First-principles data

| compound | theory | remark | electron barrier [eV] | hole barrier [eV] |
|---|---|---|---|---|
| Fm-3m Ag(111) on R-3m NaHoS2(0001), fit 2 | r²SCAN+rVV10 with HSE06 band edges | this method failed a lab check: a barrier's change between two metals on one substrate; 4f levels left out | 2.23 | 0.877 |
| Fm-3m Cu(100) on Fm-3m HoN(100) | r²SCAN+rVV10 with HSE06 band edges | this method failed a lab check: a barrier's change between two metals on one substrate; 4f levels left out | -0.178 | 1.01 |
| Fm-3m Co(100) on R-3m NaYS2(10-14) | r²SCAN+rVV10 with HSE06 band edges | this method failed a lab check: a barrier's change between two metals on one substrate | 0.729 | 2.45 |
| Fd-3m MgCu2(111) on P3121 AlAsO4(0001) | r²SCAN+rVV10 with HSE06 band edges | this method failed a lab check: a barrier's change between two metals on one substrate | 0.782 | 5.45 |